First-principles data

1. RbKZrBr$_6$ (P$\bar{3}$1c, No. 163): r²SCAN+rVV10 average partial charge on rubidium by Bader partitioning 0.86 e, average partial charge on potassium by Bader partitioning 0.86 e, average partial charge on zirconium by Bader partitioning 2.30 e, average partial charge on bromine by Bader partitioning -0.67 e